Simulation summary

Within HISS, an O vacancy near the interface of amorphous Hf0.5Zr0.5O2 on amorphous SiO2 (0.3 Å into the amorphous Hf0.5Zr0.5O2 from interface 1, at a site bonded to 1 Si + 1 Zr) (remark: one site in one model; shallow levels aren't counted; a lower structure may be missing) is found to have a preferred charge state for a Fermi level at the valence band top of amorphous Hf₀.₅Zr₀.₅O₂ of 2 e and a stable charge state with the Fermi level at the conduction band minimum of a-Hf₀.₅Zr₀.₅O₂ of 0.00 e.